Calculated properties

formula	space group	theory	states at Fermi level with spin-orbit coupling [per eV per atom]
LaRuSn	Pnma	r2SCAN meta-GGA	0.62